1. wurtzite AlN with 16.7% Be and 16.7% Zr on the cation sublattice, no applied stress, one SQS realization with cell contents Al32Be8Zr8N48: GGA-PBEsol c-axis longitudinal acoustic velocity with piezoelectric stiffening 8.69 km s⁻¹
2. the gas-phase ligand exchange MoOF4 + SiH2Cl2 → MoOClF3 + SiH2ClF: transition-state theory with Eckart tunneling on ωB97M-V//ωB97X-D3(BJ) (remark: not checked against measurements) base-10 logarithm of the high-pressure-limit probability of reaction per collision at 100 °C -12.2, base-10 logarithm of the high-pressure-limit probability of reaction per collision at 200 °C -10.7, base-10 logarithm of the high-pressure-limit probability of reaction per collision at 300 °C -9.7, base-10 logarithm of the high-pressure-limit probability of reaction per collision at 400 °C -9.0
3. Rh (space group Fm-3m, cubic), freestanding 0.88 nm (111) film, 4 monolayers, 300 K, transport along [1-21]: r²SCAN (remark: not checked against measurements; its moments are unsure) Sharvin conductance per unit width with EF shifted by -0.2 eV 22.4 G₀/nm, Sharvin conductance per unit width with EF shifted by -0.1 eV 22.0 G₀/nm, Sharvin conductance per unit width with EF shifted by +0.1 eV 19.8 G₀/nm, Sharvin conductance per unit width with EF shifted by +0.2 eV 19.5 G₀/nm
4. amorphous indium gallium zinc oxide with an atomic ratio of In:Ga:Zn = 3:1:2, In atom (bonded to 5 O at 2.14 to 2.24 Å), pristine structure from quench run 1: HSE06 on r²SCAN geometries (remark: such values missed their lab check, which had only other elements; a learned potential made the glass) ¹¹⁵In nuclear quadrupole coupling constant (C_Q) 234 MHz
5. polar orthorhombic (Pca21) Hf0.75Zr0.25O2 with Sc on 6.25% of the cation sites and compensating vacancies on 1.56% of the O sites, stress-free, one quasi-random Hf23Zr7Sc2O63 cell: HSE (remark: not checked against measurements) tr(ε∞)/3 4.44
6. hydroxylated monoclinic HfO2(-111), with 2.3 terminal OH and 2.3 bridging OH per nm², band of the Hf-O stretch of OH bonded to two Hf (mixed with the skeletal bend at Hf bonded to three Br and three O; one mode per cell) at the reacting site after the step O-H* + HfBr4 → O-HfBr3* + HBr, 1.3 nm² cell: r²SCAN+rVV10 (remark: the product may have lower forms) average bond length for the stretching mode 2.142 Å, Cartesian force constant of the bonded pair projected onto the bond axis 6.5 eV/Å²
7. the reaction Ru(C2H5)Cp(CO)* → Ru(C2H5)(CO)* + (Cp)* on Ru(10-11): harmonic transition-state theory on rev-vdW-DF2 (remark: this method missed its lab check on barriers; the barrier may be far too high, as the path may not begin at the reactant's lowest pose; the path may not begin at the reactant's pose) log10 of the site-normalized backward rate constant in s⁻¹ at unit coverages, 300 °C 0.8
8. interstitial Zn in amorphous MgAl2O4, charge state q = 0, lowest-energy site per supercell, averaged over supercells: r²SCAN (remark: a learned potential made the glass) Bader charge on the Zn atom 0.10 e, total magnetisation 0 μ_B
9. amorphous gallium-zinc oxide (2:1 Ga:Zn), O atom (bonded to 2 Ga and 1 Zn at 1.84 to 1.99 Å), pristine structure from quench run 1: r²SCAN (remark: such values missed their lab check; a learned potential made the glass) ¹⁷O quadrupolar coupling constant C_Q 5.51 MHz, electric-field-gradient (EFG) asymmetry η 0.55
10. the reaction MoO2Cl2* → MoOCl2* + O* on Si-terminated tetragonal MoSi2(112) precovered with 4.8 Cl per nm², 1.24 nm² cell: rev-vdW-DF2 (remark: this method missed its lab check on clean surfaces' barriers; the saddle has no imaginary mode on a rigid slab; the surface itself rearranges; the layer rearranges into a higher form than its reference, and a lower one may exist) transition-state energy relative to the gas-phase reactant -1.79 eV, coverage-induced shift of the transition-state energy from its clean-surface value, both relative to the gas phase 0.78 eV
11. gas-phase reaction Al(CH3CH(CH2)CH3)I2 → Al(CH3CHCH2)I2 + CH3: r²SCAN+rVV10//PBE0-D3(BJ) (remark: not checked against measurements) ΔHr(T = 298 K) 288.3 kJ/mol
12. an isolated pair of neutral Cr and Fe atoms, lowest electronic state found, head-on collision, by centre-of-mass energy: scalar-relativistic PBE0 (remark: not checked against measurements) minimum interatomic separation R_min in a collision at 1000 eV 0.510 Å, minimum interatomic separation R_min in a collision at 3000 eV 0.3498 Å
13. Si4O5N2 on Si(001), Si atom (bonded to 3 O at 1.62 to 1.68 Å and 1 N at 1.75 Å; 4.4 Å from the defect's centre; 2.8 Å into the amorphous Si4O5N2 from the interface) at interstitial H (charge +1; 4.9 Å into the amorphous Si4O5N2 from the interface) in a stack: HSE06 ΔSCF (remark: atoms' shifts narrowly missed their lab check; one small model of the interface; the frozen core made Si's shifts 12% too large in test molecules; includes this model's interface dipole) Si 2p CLS vs. the average BE inside defect-free Si 4.61 eV
14. zinc-blende Si0.5Ge0.5 (space group F-43m, cubic), pair made of substitutional boron on the germanium site and interstitial oxygen, ordered alloy, lowest-energy configuration for each charge state: HSE (remark: not checked against measurements) shift of the defect formation energy on -1.5% hydrostatic volume change, q = -1, Fermi level pinned at the valence band maximum -40 meV, shift of the defect formation energy on +1.5% hydrostatic volume change, q = -1, Fermi level pinned at the valence band maximum 37 meV, change in defect formation energy at -2% biaxial strain in the (001) plane, most favorable orientation, charge state -1, Fermi level at the VBM -174 meV, change in defect formation energy at +2% biaxial strain in the (001) plane, most favorable orientation, charge state -1, Fermi level at the VBM -111 meV, E_form(ε = -1%) − E_form(ε = 0), uniaxial σ ∥ [110], q = -1, EF = EV, lowest-energy orientation -144 meV, E_form(ε = +1%) − E_form(ε = 0), uniaxial σ ∥ [110], q = -1, EF = EV, lowest-energy orientation -80 meV
15. orthorhombic WB, r2SCAN-relaxed structure, c < a < b: GGA-PBEsol ballistic conductance per unit area across the (111) plane 1.07 ×10¹⁵ S/m²
16. amorphous indium gallium zinc oxide with an atomic ratio of In:Ga:Zn = 1:1:2, O atom (neighbours Ga at 1.84 Å (which has 4 O), Zn at 1.91 Å (4 O), In at 2.12 Å (5 O)), undefected host, quenched structure no. 3, broadening width 1 eV, energies corrected to reproduce the experimental peak in ZnO: LAK with a full core hole on r²SCAN geometries (remark: such values missed their lab check; a learned potential made the glass) O K-edge absorption onset at a cross section of 0.25 Mb 532.15 eV, spectral centroid Ec of the oxygen K-edge absorption in the range 528 to 548 eV 538.64 eV, energy of the 1st of 2 peaks in the oxygen K-edge X-ray absorption spectrum 533.8 eV, E_peak (O K-edge XAS, 2nd of 2 peaks) 538.5 eV
17. oxygen vacancy near the HfO2/Si(001) interface, in a-HfO2 at a distance of 2.7 Å from interface 1, where the upper Si(001) surface meets HfO2, at a position bonded to 3 Hf: HSE (remark: one site in one model; one charge is only metastable; this method missed its lab check) thermodynamic transition level ε(+1/0) relative to the Si valence band maximum 1.29 eV, (+1/0) charge transition level below the CBM of Si -0.16 eV, Et − Ev (+1/0), a-HfO2 3.55 eV, CTL (+1/0) depth below the a-HfO2 CBM 2.01 eV
18. Pt2HgSe3 (space group P-3m1, trigonal), crystal structure from r2SCAN: HSE (remark: this method found a gap on its coarse mesh, which may be false) product of bulk resistivity and electron mean free path for current along a, with constant mean free path 73.3 ×10⁻¹⁶ Ω m², ρλ along the c axis at constant λ 106 ×10⁻¹⁶ Ω m², constant-mean-free-path ρλ (harmonic mean over the three principal axes) 81.7 ×10⁻¹⁶ Ω m²
19. a-SiO2 slab with 4.1 surface OH per nm², reaction O-H* + GaCl3 → O-GaCl2* + HCl, surface cell area 1.45 nm², p = 10 Pa: transition-state theory on rev-vdW-DF2//r²SCAN+rVV10 (remark: this method missed its lab check on sticking probabilities; one patch of a glass that a learned potential made; the adsorbed and transition states count from slightly different forms of the surface; the reference surface relaxed to a lower form; the slab has a lower form) log10 of the site-normalized net reaction rate in s⁻¹ at 150 °C, with competing channels neglected 3.1, log10 of the site-normalized net reaction rate in s⁻¹ at 250 °C, with competing channels neglected 2.7, log10 of the site-normalized net reaction rate in s⁻¹ at 350 °C, with competing channels neglected 2.2, log10 of the site-normalized net reaction rate in s⁻¹ at 450 °C, with competing channels neglected 1.8
20. dissociative electron capture by gaseous Sc(SiH3)Cl2 to form the ScCl2⁻ anion and neutral SiH3: B2GP-PLYP-D3(BJ)//ωB97X-D3(BJ) (remark: not checked against measurements) reaction threshold energy from thermochemistry at 0 K 0.90 eV
21. gaseous pyrazole: binary-encounter-Bethe (BEB) theory on Hartree-Fock orbitals with an ωB97M-V threshold (remark: not checked against measurements) total electron ionization cross section at 70 eV 9.74 Å², total electron ionization cross section at 100 eV 9.63 Å², total electron ionization cross section at 200 eV 7.82 Å², total electron ionization cross section at 500 eV 4.67 Å², total electron ionization cross section at 1000 eV 2.85 Å²
22. amorphous In-Zn oxide (In:Zn = 1:3), O atom (bonded to 3 In and 1 Zn; 3.63 Å from the defect) at an O vacancy (charge +2; the missing O was bonded to 1 In and 4 Zn; nearest metals Zn at 2.0 Å, Zn at 2.0 Å, In at 2.3 Å, Zn at 2.8 Å and Zn at 2.9 Å): r²SCAN (remark: such values missed their lab check; a learned potential made the glass; the sign means little, as η is near 1) ¹⁷O quadrupolar coupling constant C_Q 1.58 MHz, electric-field-gradient (EFG) asymmetry η 0.99
23. amorphous indium gallium zinc oxide with an atomic ratio of In:Ga:Zn = 4:1:1, O atom (bonded to 2 In, 1 Ga and 1 Zn; 2.68 Å from the defect) at interstitial H (charge -1; as H on metal; nearest metals In at 1.8 Å, Zn at 2.1 Å, In at 2.6 Å, Zn at 2.8 Å and In at 3.0 Å): LAK on r²SCAN geometries (remark: such values missed their lab check; a learned potential made the glass; usually not the lowest form at this charge) ¹⁷O quadrupolar coupling constant C_Q 2.66 MHz
24. gas-phase dissociative electron attachment e⁻ + ZnMe2(thf) → ZnMe(thf) + CH3⁻, thf: tetrahydrofuran: ωB97M-V//ωB97X-D3(BJ) (remark: not checked against measurements) reaction threshold energy from thermochemistry at 0 K 3.19 eV
25. Si(100)-(2×1) with one NH2 and one H coadsorbed on each dimer in a non-alternating arrangement along the row, surface N atom (bonded to H and Si, and to Mo of the adsorbate; donating an H bond to N; 0.1 Å below the adsorbate-free surface's top heavy atom) beside the adsorbed product of the step N-H* + MoO2Cl2 → N-MoO2Cl* + HCl, coverage = 0.85/nm2: r²SCAN+rVV10 (remark: the product may have lower forms) bond length d(N-H) 1.03 Å, bond length d(N-Si) 1.77 Å, N(surface)-Mo(adsorbate) bond distance 1.91 Å, H-to-acceptor separation in the H bond donated to nitrogen 2.23 Å
26. gas-phase reaction AlMe2(OiPr) → AlHMe2 + Me2CO: PBE0-D3(BJ) (remark: not checked against measurements; the saddle lies below the separated products) enthalpy of activation at 298 K (one step) 130.2 kJ/mol, one-step activation entropy at 298 K and 1 bar -11 J/(mol K)
27. one H substituting for O in amorphous In-Ga-Zn oxide (In:Ga:Zn = 2:1:2), mean over sites, Fermi level at the conduction band minimum, against ½O2 and ½H2: HSE (remark: a learned potential made the glass; not checked against measurements) defect formation energy, q = +1 2.92 eV
28. Pt2Al3 (space group P-3m1), antisite disorder, long-range order parameter 0.75, where 1 is ordered and 0 random: r²SCAN on PBEsol geometries approximate relative contribution of aluminum to the PDOS at EF 19 %, approximate relative contribution of platinum to the PDOS at EF 81 %
29. N_O in amorphous In-Ga-Zn-O (In:Ga:Zn = 4:2:3), at an O site with original In–O bond lengths of 2.05, 2.10 and 2.11 Å, EF at the CBM, referenced to ½N2 and ½O2: r²SCAN (remark: a learned potential made the glass; not checked against measurements, and a related check on crystals missed; a single hole may be bound too weakly; one site in one model) defect formation energy, q = 0 4.46 eV
30. the Ni adatom on Ni/Si-terminated fluorite NiSi2(110), ideal cut: r²SCAN + transition-state theory with r²SCAN vibrations (remark: this method missed its lab check on pure metals' adatoms; this ideal face wouldn't be stable in equilibrium) log10 of the defect diffusivity along [-110] in cm²/s at 300 °C -13.9
31. w-GaN:Gd with Gd at 8.33% of cation sites, (0001) film, equibiaxial strain +2%, one SQS realization (Ga44Gd4N48), single polarization domain: DFT-LDA (remark: not checked against measurements) piezoelectric stress constant e33 1.41 C/m², piezoelectric stress constant e31 -0.36 C/m², piezoelectric stress constant e15 -0.21 C/m², substrate-clamped piezoelectric coefficient (e31,f) -0.82 C/m²
32. the gas-phase dissociative ionization e⁻ + InMe(OSiMe3) → InMe⁺ + OSiMe3 + 2 e⁻: ωB97M-V//ωB97X-D3(BJ) (remark: not checked against measurements) reaction threshold energy from thermochemistry at 0 K 10.05 eV